Calculated properties

r2SCAN run on Ba-Pd-Au compound Ba3Pd7Au2 (R-3m, #166) finished: real part of the relative permittivity at 633 nm = 1.2, ε″(633 nm) = 22